| crystal | case | method | remark | thermochemical threshold energy at 0 K [eV] |
|---|---|---|---|---|
| Cl atom elimination from Ta(GeH3)Cl4 upon gas-phase electron capture to leave the Ta(GeH3)Cl3⁻ anion | - | ωB97M-V//ωB97X-D3(BJ) | not checked against measurements | 1.65 |
| gas-phase dissociative electron attachment e⁻ + FeCp(OH) → FeCp⁻ + OH | - | B2GP-PLYP-D3(BJ)//ωB97X-D3(BJ) | not checked against measurements | 3.83 |
| the gas-phase dissociative electron attachment e⁻ + FeF3 → FeF2 + F⁻ | - | PBE0-D3(BJ)//ωB97X-D3(BJ) | not checked against measurements | 0.22 |
| the gas-phase dissociative electron attachment e⁻ + VO(OH) → VO⁻ + OH | - | B2GP-PLYP-D3(BJ)//ωB97X-D3(BJ) | not checked against measurements; spin-contaminated | 3.50 |
| the gas-phase ion-pair formation e⁻ + MoCl3I → MoCl3⁺ + I⁻ + e⁻ | - | B2GP-PLYP-D3(BJ)//ωB97X-D3(BJ) | not checked against measurements | 8.31 |
| the gas-phase dissociative ionization e⁻ + BCl(NH2) → B(NH2) + Cl⁺ + 2 e⁻ | - | B2GP-PLYP-D3(BJ)//ωB97X-D3(BJ) | not checked against measurements | 16.65 |
| dissociative electron attachment to gas-phase SnOBr yielding O⁻ and SnBr | - | CCSD(T)//ωB97X-D3(BJ) | not checked against measurements | 1.94 |
| gas-phase dissociative ionization e⁻ + SeH(NHMe) → Se(NHMe)⁺ + H + 2 e⁻ | - | r2SCAN-D4//ωB97X-D3(BJ) | not checked against measurements | 10.79 |
| dissociative ionization of gas-phase HfF3Cl by electron impact to give HfF3⁺ + Cl + 2e⁻ | - | r2SCAN-D4//ωB97X-D3(BJ) | not checked against measurements | 13.36 |
| gas-phase dissociative electron attachment e⁻ + ZrCp(OH) → ZrCp⁻ + OH | - | B2GP-PLYP-D3(BJ)//ωB97X-D3(BJ) | not checked against measurements | 5.15 |
| gas-phase ion-pair dissociation e⁻ + SiFCl → SiCl⁺ + F⁻ + e⁻ | - | PBE0-D3(BJ)//ωB97X-D3(BJ) | not checked against measurements | 10.35 |
| the gas-phase dissociative ionization e⁻ + SiBr(NMe2) → Si(NMe2)⁺ + Br + 2 e⁻ | - | CCSD(T)//ωB97X-D3(BJ) | not checked against measurements | 10.16 |
| gas-phase dissociative electron attachment e⁻ + CuCp(CO) → CuCp⁻ + CO | - | r2SCAN-D4//ωB97X-D3(BJ) | not checked against measurements; a structure keeps a stray imaginary mode | 1.55 |
| the gas-phase dissociative electron attachment e⁻ + Si(OH)(OtBu)3 → Si(OtBu)3 + OH⁻ | - | PBE0-D3(BJ)//ωB97X-D3(BJ) | not checked against measurements | 4.07 |
| Ir⁻ formation from gaseous Ir(NH3) by electron attachment with loss of neutral NH3 | - | ωB97M-V//ωB97X-D3(BJ) | not checked against measurements | -0.40 |
| the gas-phase dissociative ionization e⁻ + W(PF3)3 → W(PF3)2 + PF3⁺ + 2 e⁻ | - | r2SCAN-D4//ωB97X-D3(BJ) | not checked against measurements | 14.02 |
| gas-phase reaction e + CBr2I2 → CBrI2 + Br⁺ + 2e | - | r2SCAN-D4//ωB97X-D3(BJ) | - | 13.84 |
| the gas-phase dissociative electron attachment e⁻ + RhCl → Rh + Cl⁻ | - | PBE0-D3(BJ)//ωB97X-D3(BJ) | not checked against measurements; a ground state's spin is unsure; an atom's spin-orbit lowering may be too small | -0.01 |
| gas-phase dissociative ionization e⁻ + RhCp(cod) → RhCp + cod⁺ + 2 e⁻ | cod: 1,5-cyclooctadiene | r2SCAN-D4//ωB97X-D3(BJ) | not checked against measurements | 12.16 |
| gas-phase BCl3⁺ production via e⁻ + BCl3(PH3) → BCl3⁺ + PH3 + 2e⁻ | - | PBE0-D3(BJ)//ωB97X-D3(BJ) | not checked against measurements | 11.57 |
| EI fragmentation of gaseous Ru(N2) to Ru⁺ (Ru(N2) + e⁻ → Ru⁺ + N2 + 2e⁻) | - | PBE0-D3(BJ)//ωB97X-D3(BJ) | not checked against measurements; an atom's spin-orbit lowering may be too small | 8.00 |
| the gas-phase dissociative electron attachment e⁻ + Pt(PMe3) → Pt⁻ + PMe3 | - | B2GP-PLYP-D3(BJ)//ωB97X-D3(BJ) | not checked against measurements; includes a large, rough spin-orbit shift | 1.51 |
| B(OH)2⁻ production from B2(OH)4 by gas-phase dissociative attachment (neutral fragment B(OH)2) | parent molecule: tetrahydroxydiboron | PBE0-D3(BJ)//ωB97X-D3(BJ) | not checked against measurements | 3.87 |
| gas-phase negative-ion formation process PdI + e⁻ → I⁻ + Pd | - | CCSD(T)//ωB97X-D3(BJ) | not checked against measurements; includes a large, rough spin-orbit shift | -0.90 |
| gas-phase dissociative ionization e⁻ + SiCl3(OSiMe3) → SiCl3 + OSiMe3⁺ (rearranged) + 2 e⁻ | - | PBE0-D3(BJ)//ωB97X-D3(BJ) | not checked against measurements | 11.66 |
| gas-phase dissociative electron attachment e⁻ + SnMe3(dmp) → SnMe2(dmp) + CH3⁻ | dmp: 3-dimethylaminopropyl | r2SCAN-D4//ωB97X-D3(BJ) | not checked against measurements | 2.73 |
| gas-phase dissociative ionization e⁻ + F2 → F⁺ + F + 2 e⁻ | parent molecule: fluorine | ωB97M-V//ωB97X-D3(BJ) | - | 18.97 |
| dissociative electron attachment to gas-phase ScCl3(AsH3) yielding Cl⁻ and ScCl2(AsH3) | - | ωB97M-V//ωB97X-D3(BJ) | not checked against measurements; unsure, as CCSD(T) disagrees | 1.58 |
| dissociative electron attachment to gas-phase GeBrI3 yielding I⁻ and GeBrI2 | - | B2GP-PLYP-D3(BJ)//ωB97X-D3(BJ) | not checked against measurements | -0.55 |
| gas-phase dissociative electron attachment e⁻ + Sn(tBu)(NMe2) → Sn(tBu) + NMe2⁻ | - | r2SCAN-D4//ωB97X-D3(BJ) | not checked against measurements | 2.10 |
| gas-phase dissociative electron attachment e⁻ + Si(allyl)F3 → SiF3⁻ + allyl | - | PBE0-D3(BJ)//ωB97X-D3(BJ) | not checked against measurements | 1.13 |
| dissociative electron attachment to gas-phase RuO2F2 yielding O⁻ and RuOF2 | - | B2GP-PLYP-D3(BJ)//ωB97X-D3(BJ) | not checked against measurements | 2.59 |